DFT results

Q: What does GGA-PBE give for orthorhombic LaTe2 [Pnma]?
A: The net spin moment is 0.0 Bohr magnetons per atom.

Q: What does r²SCANh give for K2SrTiO4 [I-4]?
A: The net spin moment is 0.0 Bohr magnetons per atom.

Q: What does r²SCAN give for K2BaO2 [P-3m1]?
A: The net spin moment is 0.0 Bohr magnetons per atom.

Task: estimate the r²SCAN result for cristobalite-type BAsO4 [I-4].
Answer: net spin moment 0.0 Bohr magnetons per atom

Q: What does r²SCAN+U+rVV10 give for rhombohedral Cs3Hg2MnCl9 [R-3m] (remark: the magnetic order is undecided)?
A: The net spin moment is 0.0 Bohr magnetons per atom.

Q: What does r²SCAN+U give for cubic BaSrCoWO6 [F-43m]?
A: The net spin moment is 0.0 Bohr magnetons per atom.

Q: What does r²SCAN give for tetragonal Rb3CrO4F [I4/mcm]?
A: The net spin moment is 0.0 Bohr magnetons per atom.

Q: What does rev-vdW-DF2 give for RbAsSeS [Cm]?
A: The net spin moment is 0.0 Bohr magnetons per atom.

Task: estimate the r²SCANh result for double perovskite Ba2YBiO6 [Fm-3m].
Answer: net spin moment 0.0 Bohr magnetons per atom

Task: estimate the r²SCAN result for orthorhombic Be4PO2N3 [Cmc21].
Answer: net spin moment 0.0 Bohr magnetons per atom

Task: estimate the r²SCAN+rVV10 result for hexagonal RbMgAs [P63/mmc].
Answer: net spin moment 0.0 Bohr magnetons per atom

Q: What does r²SCAN+rVV10 give for rhombohedral Ca2Y2Te5 [R-3m]?
A: The net spin moment is 0.0 Bohr magnetons per atom.

Q: What does HSE give for tetragonal KNaWO4 [I-4]?
A: The net spin moment is 0.0 Bohr magnetons per atom.

Task: estimate the r²SCAN+rVV10 result for monoclinic KHSO5·H2O [C2/c].
Answer: net spin moment 0.0 Bohr magnetons per atom

Q: What does HSE give for Li4MgF6 [C2]?
A: The net spin moment is 0.0 Bohr magnetons per atom.

Q: What does r²SCAN give for K2NiF4-type Ca2SiO4 [I4/mmm]?
A: The net spin moment is 0.0 Bohr magnetons per atom.

Q: What does r²SCAN give for orthorhombic ordered Na0.5Li0.5MgH3 [Pmc21]?
A: The net spin moment is 0.0 Bohr magnetons per atom.

Task: estimate the r²SCAN result for hexagonal ThIr2B3 [P6/mmm].
Answer: net spin moment 0.0 Bohr magnetons per atom

Q: What does r²SCAN give for hexagonal BaPt2Ga [P63/mmc]?
A: The net spin moment is 0.0 Bohr magnetons per atom.

Task: estimate the r²SCAN result for orthorhombic Cs2RuAsH6 [Imm2].
Answer: net spin moment 0.0 Bohr magnetons per atom

Task: estimate the HSE result for trigonal CuCo2O3 [P3m1].
Answer: net spin moment 0.0 Bohr magnetons per atom

Task: estimate the vdW-DF3-opt2 result for CaGa2S4 [I-4].
Answer: net spin moment 0.0 Bohr magnetons per atom

Task: estimate the r²SCAN+U result for orthorhombic V2SiO4 [Fddd].
Answer: net spin moment 0.0 Bohr magnetons per atom

Q: What does HSE give for triclinic LiGeBO3 [P-1]?
A: The net spin moment is 0.0 Bohr magnetons per atom.

Q: What does r²SCAN+rVV10 give for monoclinic ScTh2PSe4 [C2/c]?
A: The net spin moment is 0.0 Bohr magnetons per atom.

Task: estimate the GGA-PBE result for rhombohedral Ba4Ir3Ge5 [R3].
Answer: net spin moment 0.0 Bohr magnetons per atom

Task: estimate the r²SCAN result for trigonal Zr4Al2C5 [P-3m1].
Answer: net spin moment 0.0 Bohr magnetons per atom

Q: What does r²SCAN+rVV10 give for Na7Sb6S13 [C2/m]?
A: The net spin moment is 0.0 Bohr magnetons per atom.

Task: estimate the r²SCAN result for TlSbF6 [R-3].
Answer: net spin moment 0.0 Bohr magnetons per atom

Q: What does r²SCAN+U give for monoclinic NaCrF4 [C2]?
A: The net spin moment is 0.0 Bohr magnetons per atom.

Q: What does r²SCAN+rVV10 give for orthorhombic Rb2TiN2 [Ibam]?
A: The net spin moment is 0.0 Bohr magnetons per atom.

Task: estimate the GGA-PBE result for tetragonal KCuH2 [I4/mcm].
Answer: net spin moment 0.0 Bohr magnetons per atom